Simulation summary

r²SCAN predicts that AlZn2Pt3Zr3 [Amm2, No. 38] has a rigidity modulus of 56.8 GPa, a Young's modulus of 153 GPa, a Poisson ratio of 0.34, a density of 10.7 g/cm^3, a bulk modulus −V(∂P/∂V) of 161 GPa and a universal elastic anisotropy (AU) of 0.83.
r²SCAN predicts that In2PtMg [Cmcm, No. 63] has a rigidity modulus of 22.5 GPa, a Young's modulus of 62.3 GPa, a Poisson ratio of 0.38, a density of 9.00 g/cm^3, a bulk modulus −V(∂P/∂V) of 87.3 GPa and a universal elastic anisotropy (AU) of 2.8.
r²SCAN gives In4Au4Ba3 [Immm, No. 71] a rigidity modulus of 20.4 GPa, a Young's modulus of 53.8 GPa, a Poisson ratio of 0.32, a density of 9.14 g/cm^3, a bulk modulus −V(∂P/∂V) of 49.9 GPa and a universal elastic anisotropy (AU) of 1.0.
r²SCAN predicts that Co3RuGa4 [Pmmm] has a rigidity modulus of 100 GPa, a Young's modulus of 253 GPa, a Poisson ratio of 0.26, a density of 9.46 g/cm^3, a bulk modulus −V(∂P/∂V) of 179 GPa and a universal elastic anisotropy (AU) of 0.22.
r²SCAN gives Hf2WSi2 [P4/mbm] a rigidity modulus of 126 GPa, a Young's modulus of 310 GPa, a Poisson ratio of 0.23, a density of 12 g/cm^3, a bulk modulus −V(∂P/∂V) of 190 GPa and a universal elastic anisotropy (AU) of 0.22.
r²SCAN gives Nb2TaB6 [P6/mmm, No. 191] a rigidity modulus of 213 GPa, a Young's modulus of 518 GPa, a Poisson ratio of 0.21, a density of 8.66 g/cm^3, a bulk modulus −V(∂P/∂V) of 301 GPa and a universal elastic anisotropy (AU) of 0.25.
r²SCAN gives Sn2PtSr2 [C2/m, No. 12] a rigidity modulus of 26.3 GPa, a Young's modulus of 67.3 GPa, a Poisson ratio of 0.28, a density of 7.03 g/cm^3, a bulk modulus −V(∂P/∂V) of 49.8 GPa and a universal elastic anisotropy (AU) of 0.40.
In experiments on LaSr2SbO6 (cubic, Fm-3m), the density is 5.91 g/cm³. r²SCAN predicts that LaSr2SbO6 [R-3, No. 148] has a rigidity modulus of 49.4 GPa, a Young's modulus of 131 GPa, a Poisson ratio of 0.33, a density of 5.80 g/cm^3, a bulk modulus −V(∂P/∂V) of 125 GPa and a universal elastic anisotropy (AU) of 1.1.
r2SCAN+rVV10 predicts that IrSr3Ba [P21, No. 4] has a rigidity modulus of 9.8 GPa, a Young's modulus of 24.2 GPa, a Poisson ratio of 0.24, a density of 4.33 g/cm^3, a bulk modulus −V(∂P/∂V) of 15.1 GPa and a universal elastic anisotropy (AU) of 0.21.
r²SCAN gives PtCaSi [Pnma, No. 62] a rigidity modulus of 42.2 GPa, a Young's modulus of 112 GPa, a Poisson ratio of 0.33, a density of 7.82 g/cm^3, a bulk modulus −V(∂P/∂V) of 110 GPa and a universal elastic anisotropy (AU) of 0.28.
r²SCAN predicts that PtLaSr2 [P4/nmm, No. 129] has a rigidity modulus of 13.7 GPa, a Young's modulus of 34.7 GPa, a Poisson ratio of 0.27, a density of 5.09 g/cm^3, a bulk modulus −V(∂P/∂V) of 23.9 GPa and a universal elastic anisotropy (AU) of 0.28.
r²SCAN gives BaCa6V4O17 [R-3m] a rigidity modulus of 38.5 GPa, a Young's modulus of 101 GPa, a Poisson ratio of 0.31, a density of 3.58 g/cm^3, a bulk modulus −V(∂P/∂V) of 89.1 GPa and a universal elastic anisotropy (AU) of 0.16.